Calculated properties

| formula | case | method | result |
|---|---|---|---|
| isolated neutral Mo–W atom pair | lowest-lying state found, unrestricted orbitals | scalar-relativistic r2SCAN | ⟨S²⟩ at 0.8 Å 0.78; ⟨S²⟩ at 0.9 Å 0.49; ⟨S²⟩ at 1 Å 0.40; ⟨S²⟩ at 1.1 Å 0.41; ⟨S²⟩ at 1.2 Å 0.42; ⟨S²⟩ at 1.3 Å 0.39 |
| isolated neutral Si–Pt atom pair | lowest-lying state found, unrestricted orbitals | scalar-relativistic r2SCAN | ⟨S²⟩ at 1.2 Å 0.00; ⟨S²⟩ at 1.3 Å 0.00; ⟨S²⟩ at 1.4 Å 0.00; ⟨S²⟩ at 1.5 Å 0.00; ⟨S²⟩ at 1.6 Å 0.00; ⟨S²⟩ at 1.8 Å 0.00 |